| formula | case | method | remark | result |
|---|---|---|---|---|
| interstitial H near the Si(001)/Si2N2O interface | distance to interface 2 = 4.5 Å, in a-Si2N2O, CN(N) = 1 at q = +1, CN(N) = 1 at q = -1 | r²SCAN | one site in one model; its rebonding leaves an atom further out short of a bond; the H stays a proton, with its electrons on the stack's own atoms; its depth differs with its charge; the same calculation in HSE06 missed its lab check | U_eff = E(q+1) + E(q−1) − 2E(q) at q = 0 -4.44 eV |
| amorphous In-Ga-Zn-O (In:Ga:Zn = 3:1:2) | O atom (neighbours In at 2.08 Å (which has 5 O), In at 2.11 Å (4 O), In at 2.15 Å (5 O); 2.4 Å from the defect) at an O vacancy (charge 0; the missing O was bonded to 4 In; nearest metals In at 1.7 Å, In at 2.1 Å, In at 2.2 Å, In at 2.4 Å and Ga at 3.4 Å) | r2SCAN with half a core hole | such values missed their lab check; a learned potential made the glass; includes a lasting rearrangement of the glass | shift in the O K-edge absorption threshold with respect to the same atom without the defect -1.55 eV; O K-edge absorption centroid shift relative to the same atom without the defect -0.28 eV |
| intermediate of the gas-phase ligand exchange Cu(iPr-amd) + Al(N(CH3)2)3 → Cu(N(CH3)2) + Al(N(CH3)2)2(iPr-amd) | singlet, with both the old and the new bonds; iPr-amd: N,N'-diisopropylacetamidinate | PW6B95-D3(BJ)//ωB97X-D3(BJ) | not checked against measurements | 298 K enthalpy referenced to the isolated reactants -251.5 kJ/mol |
| amorphous InGaZnO4 with 6.9 OH per nm² | band of the antisymmetric C-H stretch of CH2 bonded to C and O (3 modes per cell) at the reacting site after the step O-H* + Si(OEt)4 → O-Si(OEt)3* + EtOH, 1.2 nm² cell | rev-vdW-DF2 | not checked against measurements; one small patch, and a learned potential made the glass; the product may have lower forms | infrared intensity per cell for polarization perpendicular to the surface 11 km/mol |
| V_Si on the Si-terminated (101) surface of ThSi2-type LaSi2 | unreconstructed | r²SCAN | not checked against measurements; its lowest form is 2 × Si vacancy plus Si adatom; a lower path may exist; a lower form of the defect may exist; may not be converged with the cell's size; uses lower magnetic states in which it wasn't relaxed; another, rearranged cut of this plane is lower; this ideal face wouldn't be stable in equilibrium | Vineyard attempt frequency across [010] 3.4 THz; magnitude of the imaginary mode frequency at the saddle point for the hop across [010] 3.2 THz |
| slab model of the monoclinic ZrO2 (001) surface (P21/c, free-standing, 6 cation layers) | 2×1, no adsorbates, 2 Nd_Zr + 1 V_O / 54 Å², dopants mid-film | r2SCAN+rVV10 | not checked against measurements; the doped film is only metastable; the k-mesh can miss a band edge; 4f levels left out | ionization potential (IP) at the face with the higher vacuum level 8.13 eV; ionization energy of the surface with the lower vacuum level 7.57 eV; electron affinity (EA) at the higher-vacuum-level face 4.49 eV; E_vac − E_CBM on the side where the vacuum level is lower 3.93 eV; calculated Eg (counting any surface states) 3.64 eV |
| amorphous In-Ga-Zn-O (In:Ga:Zn = 5:1:3) | O atom (bonded to 2 In and 1 Ga at 1.87 to 2.16 Å), quenched sample no. 6, free of defects | LAK on r2SCAN geometries | such values missed their lab check; a learned potential made the glass | electric quadrupole coupling constant C_Q of the O-17 nucleus 5.16 MHz |
| Sr5Ti4O13 in the Ruddlesden-Popper structure with potassium on strontium sites and tantalum on titanium sites (1 K and 1 Ta in 2 formula units) | lowest-energy ordering found, stress-free, space group C2, RP reference cell with a ≤ b | GGA-PBEsol | the same calculation in r2SCAN+rVV10 missed its lab check; the cell is polar, so this may be a frozen ferroelectric's response | soft-mode wavenumber along a 44 cm^-1; soft phonon frequency for polarization along b 46 cm^-1; wavenumber of the soft transverse optical phonon polarised along c 222 cm^-1; soft-mode share of the a-axis lattice permittivity 0.14; ratio of the soft-mode dielectric strength to the ionic permittivity along b 0.20; fraction of the c-axis ionic permittivity due to the soft mode 0.12 |
| reaction SiH3CH3* → CH3* + SiH3* on Si-terminated MnP-type RhSi(011) (axes b < a < c) precovered with 20.2 Rh per nm² | supercell area of 1.58 nm² | harmonic transition-state theory on optB88-vdW//rev-vdW-DF2 | the same calculation in rev-vdW-DF2 missed its lab check on clean surfaces' barriers; it may split as it lands; the path may rise further; only an estimate, as no saddle converged; further bonds break past the saddle | log10(kf/s⁻¹) at 200 °C 12.1; log10(kf/s⁻¹) at 300 °C 12.1; log10(kf/s⁻¹) at 400 °C 12.2 |
| amorphous In-Ga-Zn-O (In:Ga:Zn = 3:2:1) | In atom (bonded to 5 O; to 6 O without the defect; 2.33 Å from the defect) at an O vacancy (charge 0; the missing O was bonded to 1 In, 1 Ga and 1 Zn; nearest metals Zn at 2.1 Å, In at 2.3 Å, Ga at 2.5 Å, Ga at 2.6 Å and Zn at 3.2 Å) | r²SCAN | such values missed their lab check, which had only other elements; a learned potential made the glass | ¹¹⁵In quadrupolar coupling constant C_Q 307 MHz; quadrupole asymmetry parameter η 0.30 |
| Cu(P(CH3)3)(acac) adsorbed on Al-terminated θ-CuAl2(001) precovered with 5.5 C2H5 per nm² | 1.83 nm² cell, acac: acetylacetonate | rev-vdW-DF2 | this method missed its lab check on clean surfaces; the surface itself rearranges; an adsorbed state may be short-lived; it may split as it lands; a bond is so stretched that an adsorbate may be little more than its pieces; the clean surface was searched harder than the layer; it binds differently on the clean surface | adsorption energy relative to that on the clean surface (positive = destabilized) 2.92 eV |
| amorphous In-Ga-Zn oxide (In:Ga:Zn = 4:1:1) | O atom (of those within 4 Å) whose 1s level changes most at an O vacancy holding one H (charge -1; with two electrons trapped on metals) | HSE06 ΔSCF on r2SCAN geometries | not checked against measurements; a learned potential made the glass; most sites may ionize in a larger cell; some sites aren't minima in HSE06; some sites include a lasting rearrangement of the glass; most sites are probably less stable than at charge +1 | site-to-site variation (1σ) in the O 1s core-level shift across 23 sites 0.54 eV |